Simulation summary

GGA-PBE run on PtInAl (space group #119), Ag atom occupying a Pt lattice site, +3.6% equibiaxial strain parallel to (001), Ag doping level 25% finished: density of states within about 0.4 eV of the Fermi level = 0.372 states/eV per atom
r²SCAN run on Ga₃Al₂InSb₆ (space group #8) (remark: doubtful: the cells may differ in a second way, such as a distortion that only some of them made, so their differences needn't come from the stated change) finished: density of states within about 0.4 eV of the Fermi level = 0.360 states/eV per atom
GGA-PBEsol run on WC-type TaC (space group #187), B atom occupying a C lattice site, 1-in-18 replacement finished: density of states within about 0.4 eV of the Fermi level = 0.744 states/eV per atom
GGA-PBE run on Cu₄MnCdSn₂S₈ (space group #38) finished: density of states within about 0.4 eV of the Fermi level = 0.118 states/eV per atom, spin polarisation near the Fermi level = 0.94 %, largest spin moment on one atom = 3.995 μB, energy of mixing from Cu2MnSnS4 and Cu2CdSnS4 in the I-42m structure = 2.253 meV/atom
GFN1-xTB (tight binding) run on ordered Sn₀.₁₂₅Ge₀.₆₂₅Si₀.₂₅ (space group #156), neutral vacancy on the Ge sublattice (site 4 of 5), periodic cell with 32 atoms finished: density of states within about 0.4 eV of the Fermi level = 0.285 states/eV per atom
r²SCAN run on Zr₃VC₄ (space group #221), Mo atom occupying a vanadium lattice site, 1-in-4 replacement finished: density of states within about 0.4 eV of the Fermi level = 0.357 states/eV per atom
GGA-PBE run on MoCoSi (space group #216) (remark: doubtful: the average over energy may be far from the value at the Fermi level itself, and can even change the other way) finished: density of states within about 0.4 eV of the Fermi level = 1.028 states/eV per atom, spin polarisation near the Fermi level = 36.30 %
GGA-PBE run on Ta₂NbVN₄ (space group #156) finished: density of states within about 0.4 eV of the Fermi level = 0.285 states/eV per atom
GGA-PBEsol run on NbMoC₂ (space group #164), Ta atom occupying a Nb lattice site, 25% Ta doping finished: density of states within about 0.4 eV of the Fermi level = 0.592 states/eV per atom
GGA-PBEsol run on CoPdTe4 (space group P2/m), neutral Co vacancy, 24-atom cell finished: density of states within about 0.4 eV of the Fermi level = 0.486 states/eV per atom
LDA run on GeSi2C2Sn (space group Cm), neutral Ge vacancy, 36-atom cell finished: density of states within about 0.4 eV of the Fermi level = 0.116 states/eV per atom
GGA-PBEsol run on InBP₂ (space group #156), neutral vacancy on the P sublattice (4-fold site), periodic cell with 36 atoms finished: density of states within about 0.4 eV of the Fermi level = 0.164 states/eV per atom
LDA run on Y₂CoGa₈ (space group #123), In atom occupying a Ga lattice site (site 3 of 3), 6.25% In doping finished: density of states within about 0.4 eV of the Fermi level = 0.325 states/eV per atom
LDA run on Si₂CGe (space group #160), Al atom occupying a Si lattice site (next to 1 Ge and 3 Si), 1-in-14 replacement finished: density of states within about 0.4 eV of the Fermi level = 0.167 states/eV per atom
revPBE run on TaMo7N8 (space group P3m1), neutral Mo vacancy (site 3 of 3), 32-atom cell finished: density of states within about 0.4 eV of the Fermi level = 0.456 states/eV per atom
TPSS run on TiTa₃Al₂C₂ (space group #156) finished: density of states within about 0.4 eV of the Fermi level = 0.327 states/eV per atom
GGA-PBE run on ordered HfS₁.₅Te₀.₅ (space group #156), neutral vacancy on the S sublattice (site 2 of 3), periodic cell with 24 atoms finished: density of states within about 0.4 eV of the Fermi level = 0.342 states/eV per atom
vdW-DF2 run on Mg (space group #225), neutral single vacancy, periodic cell with 36 atoms finished: density of states within about 0.4 eV of the Fermi level = 0.464 states/eV per atom
GGA-PBEsol run on Si₅GeC₂Sn₂ (space group #44) (remark: doubtful) finished: density of states within about 0.4 eV of the Fermi level = 0.228 states/eV per atom
rSCAN run on ordered Hf₀.₅Ti₀.₅C (space group #166), neutral H in an interstitial position, periodic cell with 28 atoms finished: density of states within about 0.4 eV of the Fermi level = 0.140 states/eV per atom
r²SCAN run on Ti₃Ni₄ (space group #148), Cu atom occupying a Ni lattice site (12-fold site), 1-in-16 replacement (remark: doubtful: the average over energy may be far from the value at the Fermi level itself, and can even change the other way) finished: density of states within about 0.4 eV of the Fermi level = 0.808 states/eV per atom
SCAN run on ZrTaN₂ (space group #187) finished: density of states within about 0.4 eV of the Fermi level = 0.353 states/eV per atom
LDA run on Mg₄P₂Se (space group #123), neutral vacancy on the P sublattice, periodic cell with 28 atoms finished: density of states within about 0.4 eV of the Fermi level = 0.245 states/eV per atom
r2SCAN+SOC run on In₂Ga₄PSb₅ (space group #6), Te atom occupying a Sb lattice site (site 2 of 5), 1-in-10 replacement finished: density of states within about 0.4 eV of the Fermi level = 0.119 states/eV per atom
GGA-PBEsol run on In2SbBi, sheet (remark: doubtful) finished: density of states within about 0.4 eV of the Fermi level = 0.270 states/eV per atom
LDA run on NbWTe₄ (space group #187), Ta atom occupying a Nb lattice site, 11.1% Ta doping (remark: doubtful: the cells may differ in a second way, such as a distortion that only some of them made, so their differences needn't come from the stated change) finished: density of states within about 0.4 eV of the Fermi level = 0.427 states/eV per atom
PW91 run on Zr3TiN4 (space group P4/mmm), Hf substituting for Zr (site 1 of 2), under +0.75% of biaxial strain in the (001) plane, 1 in 12 finished: density of states within about 0.4 eV of the Fermi level = 0.387 states/eV per atom
GGA-PBEsol run on TaS2, neutral Ta vacancy in a sheet, 36-atom cell (remark: doubtful) finished: density of states within about 0.4 eV of the Fermi level = 0.595 states/eV per atom
r²SCAN run on Mn₂CdSi (space group #123), In atom occupying a Si lattice site, 25% In doping finished: density of states within about 0.4 eV of the Fermi level = 0.593 states/eV per atom, spin polarisation near the Fermi level = -30.75 %, net spin moment of the cell = 21.73 μB, largest spin moment on one atom = 2.843 μB
SCAN run on Mg₂CdPr (space group #225) finished: density of states within about 0.4 eV of the Fermi level = 1.327 states/eV per atom, spin polarisation near the Fermi level = 75.59 %, largest spin moment on one atom = 2.210 μB, energy of mixing from Mg3Pr and Cd3Pr in the Fm-3m structure = -25.60 meV/atom
GGA-PBEsol run on Cu15Al4 (space group P4/mmm) finished: density of states within about 0.4 eV of the Fermi level = 0.303 states/eV per atom
LDA run on TaMoN₂ (space group #187), neutral vacancy on the Mo sublattice, periodic cell with 36 atoms finished: density of states within about 0.4 eV of the Fermi level = 0.211 states/eV per atom